Simulation summary

Q: What does DD-r²SCANH with spin-orbit coupling give for orthorhombic ordered ZnTe$_{0.25}$Se$_{0.75}$ in Pmn2$_1$?
A: The calculated bandgap is 2.6 eV.

Task: estimate the HSE06 result for Mg2CdZn2Se5 in Imm2.
Answer: calculated bandgap 2.6 eV

Q: What does HSE06 give for rhombohedral CuScSe$_2$ in R3m?
A: The calculated bandgap is 1.3 eV.

Task: estimate the HSE06 result for orthorhombic ThHf$_2$N$_4$ in Pnma.
Answer: calculated bandgap 1.1 eV

Q: What does HSE06 give for monoclinic silver tetrachloroaurate in C2/c?
A: The calculated bandgap is 1.7 eV.

Task: estimate the r²SCAN result for cubic PdCd$_2$In in F$\bar{4}$3m.
Answer: calculated bandgap 0.0 eV

Task: estimate the r²SCAN result for orthorhombic AgCd$_2$AlS$_4$ in Pmn2$_1$.
Answer: calculated bandgap 2.0 eV

Task: estimate the r²SCAN+rVV10 result for rhombohedral Li$_5$InSn in R3m.
Answer: calculated bandgap 0.0 eV